Simulation summary

Formula; Case; Method; Remark; Result
a-Al₂O₃ functionalized with OH at 7.2 groups/nm²; "surface O atom (bonded to Al, and to C of the adsorbate; accepting an H bond from O; 0.7 Å below the adsorbate-free surface's top heavy atom) beside reacted MeCHO (bonded to the surface, from which H2O came loose), coverage 0.90 per nm²"; r2SCAN on r2SCAN+rVV10 geometries; "one small patch, and a learned potential made the glass; the surface is metastable, as it has a lower form; other products may be lower"; "Bader charge of O (ground state) -1.35 e; Bader charge of O (with the core hole, counting its charge) -0.76 e"
low quartz (SiO₂); Oᵢ, charge -2, atom: O with 2 Si at 1.67 to 1.75 Å, part of the defect; r²SCAN; -; "Bader charge of O (ground state) -1.60 e; change in the Bader charge of O (from the perfect crystal) 0.02 e"